DFT results

A Sb_Te center (site 4 of 4) in Pb4SSnTe4 in Cm, monoclinic (1 in every 12 substituted) was studied in SevenNet-0 (machine-learned potential) (remark: doubtful: it includes the strain energy of another functional's geometry), where its energy of substitution equals 0.9 eV.

Within r²SCAN+D3(BJ)+SOC, Br substituting for Te (site 3 of 3) in Mo4S2Se3Te3 in P1 (1 in 6) (remark: doubtful: it includes the strain energy of another functional's geometry) is found to have an energy of substitution of 0.4 eV.

An Y_Ca center (next to 6 Ca and 8 Pd) in Ca3LaPd4 in P4/mmm, tetragonal (1 in every 12 substituted) was studied in PET-OMAD-S (machine-learned potential), where its energy of substitution equals -0.7 eV.

A Si_P center in NiAs-type aluminium phosphide (1 in every 24 substituted) was studied in optB86b-vdW (remark: doubtful: it includes the strain energy of another functional's geometry), where its energy of substitution equals 1.8 eV.

Within TM, a Sn_Hf center in rock salt hafnium monocarbide (1 in every 16 substituted) (remark: doubtful: it includes the strain energy of another functional's geometry) is found to have an energy of substitution of 5.6 eV.

Within SCAN+rVV10, a Pb_Ti center (site 1 of 2) in C4MoNbTi6 in R3m, rhombohedral (1 in every 12 substituted) (remark: doubtful: it includes the strain energy of another functional's geometry) is found to have an energy of substitution of 3.4 eV.

Within MACE-MPA-0 (machine-learned potential), a Pt_Pd center in Bi2O6PdSr in R3, rhombohedral (1 in every 4 substituted) is found to have an energy of substitution of -0.4 eV.

As substituting for S in K2CuVS4 in Fddd (1 in 16) was studied in HSE, where its energy of substitution equals 2.3 eV.

Within GGA-PBEsol, Cl substituting for O in Sr2Ti2AsSbOF2 in I4mm (1 in 4) is found to have an energy of substitution of 4.2 eV.

Within PET-OMat-S (machine-learned potential), Pt substituting for Co in Heusler Co2MnGa in Fm-3m (1 in 16) is found to have an energy of substitution of -0.5 eV.

Within GGA-PBEsol, a Sc_Hf center (6-fold site) in Ti2Ni-type Hf2Rh (1 in every 16 substituted) is found to have an energy of substitution of 0.0 eV.

Within GGA-PBEsol, Hf substituting for Ta (site 3 of 3) in Ta3WO6 in R3 (1 in 12) is found to have an energy of substitution of -1.8 eV.